DFT results

initially bare monoclinic HfO2(-111), then modified (O replaced by 2 F: 0.8 per nm²), recoil ejection of HfF from the surface, kick along the outward normal to the group HfF as a whole with ligands that it shared with its neighbours, which has 6 Hf-O and 2 F-Hf bonds to the surface and whose Hf lies 1.59 Å below the highest atom, 1.31 nm² cell at 0 K, one trajectory after a recoil of 22.75 eV, the departing fragment being the kicked atoms with any ligands that hung on them, less any that have broken away; r2SCAN molecular dynamics (remark: may be off, as the trajectory didn't conserve energy well); force pulling the departing fragment back (at 12.67 fs) 5.17 eV/Å; force pulling the departing fragment back (at 22.8 fs) 6.17 eV/Å; force pulling the departing fragment back (at 35.78 fs) 6.50 eV/Å; force pulling the departing fragment back (at 49.22 fs) 5.24 eV/Å; force pulling the departing fragment back (at 64.9 fs) 4.03 eV/Å; force pulling the departing fragment back (at 82.01 fs) 6.03 eV/Å